First-principles data

At the PBEsol against the same mixture level, B7Cd2Ni7 (Cmcm) (compare: mixture) shows an energy in PBEsol above the mixture of its competing phases of 26 meV per atom.
According to r²SCAN, CsNi2Sb2 (I4/mmm) has a density of 5.97 g/cm³, an energy above competing phases of 70 meV/atom, a cohesive energy of 3.29 eV/atom and a states at Fermi level of 0.51 per eV per atom.
At the VASP (PBEsol with hybrid band edges) level, Si, doped with 10^20.35 cm⁻³ Ga and 10^20 cm⁻³ Sn, grown at 1200 °C with 10^0 bar of hydrogen shows a log10 of the holes per cm³ of 20.35, an acceptor level of 0.0431 eV, a log10 of the solubility per cm³ of 20.04 and a supersaturation of 0.187 eV.
At the GGA-PBE level, the (01-12) surface of CeOs4Zr (P-3m1) shows a surface energy of 2.08 J/m².